According to HSE06+D3, cubic double perovskite Ba<sub>2</sub>MgWO<sub>6</sub> has a highest phonon at Γ with LO-TO splitting of 855 cm⁻¹. According to r2SCAN+rVV10, zinc-blende AlN has a highest phonon at Γ with LO-TO splitting of 915 cm⁻¹ and a LO phonon at Γ of 915 cm⁻¹. When it is measured, the zone-centre LO phonon is 902 cm⁻¹ (zincblende). According to r2SCAN0, BiTeI (space group P3m1, trigonal) has a highest phonon at Γ with LO-TO splitting of 159 cm⁻¹. According to HSE06+D3, CsCl-type TlCl (remark: D3 may have made this false) has a highest phonon at Γ with LO-TO splitting of 169 cm⁻¹ and a LO phonon at Γ of 169 cm⁻¹. Experimentally, it has a zone-centre LO phonon of 158 cm⁻¹ (infrared reflectivity oscillator fit). According to r2SCAN+D3, Ag2MoO4 (space group Fd-3m) (remark: D3 may have made this false) has a highest phonon at Γ with LO-TO splitting of 869 cm⁻¹. According to r2SCANh, pyrochlore Nd<sub>2</sub>Zr<sub>2</sub>O<sub>7</sub> has a highest phonon at Γ with LO-TO splitting of 762 cm⁻¹. At the DFT (r2SCAN) level, pyrochlore La<sub>2</sub>Hf<sub>2</sub>O<sub>7</sub> shows a highest phonon at Γ with LO-TO splitting of 763 cm⁻¹. At the BEEF-vdW level, Ta4AlC3 (space group P63/mmc) (remark: the same as without the splitting, since it is a metal in BEEF-vdW) shows a highest phonon at Γ with LO-TO splitting of 703 cm⁻¹. At the BLYP level, rock-salt PbSe shows a highest phonon at Γ with LO-TO splitting of 128 cm⁻¹ and a LO phonon at Γ of 128 cm⁻¹. Measurements on it find a zone-centre LO phonon of 133 cm⁻¹ (NaCl type, 300 K). According to HSE06+D3, scheelite-type BaMoO<sub>4</sub> has a highest phonon at Γ with LO-TO splitting of 946 cm⁻¹. According to r2SCAN-L, Nb2AlC MAX phase (space group P63/mmc) (remark: the same as without the splitting, since it is a metal in r²SCAN-L) has a highest phonon at Γ with LO-TO splitting of 621 cm⁻¹. At the DFT (r2SCAN) level, B1 NaF shows a highest phonon at Γ with LO-TO splitting of 423 cm⁻¹ and a LO phonon at Γ of 423 cm⁻¹. In experiments on it, the zone-centre LO phonon is 414 cm⁻¹ (infrared reflectivity oscillator fit). According to r2SCAN+rVV10, WOCl<sub>4</sub> (space group I4, tetragonal) has a highest phonon at Γ with LO-TO splitting of 930 cm⁻¹. According to HSEsol, brucite (Mg(OH)<sub>2</sub>) has a highest phonon at Γ with LO-TO splitting of 3888 cm⁻¹. According to vdW-DF2, B1 YbTe (remark: the same as without the splitting, since it is a metal in vdW-DF2) has a highest phonon at Γ with LO-TO splitting of 92.9 cm⁻¹. Experiment gives it a zone-centre LO phonon of 145 cm⁻¹ (IR). According to revPBE, 3C-GaP has a highest phonon at Γ with LO-TO splitting of 375 cm⁻¹ and a LO phonon at Γ of 375 cm⁻¹. Measurements on it find a zone-centre LO phonon of 50.7 meV (zincblende).